GeMoO5 in P4/n
functional: r2SCAN+U+rVV10
calculated E_g: 2.96 eV

CdBe4Te5 in I-4, (100) surface
functional: r2SCAN+rVV10
E_surf: 0.67 J m⁻²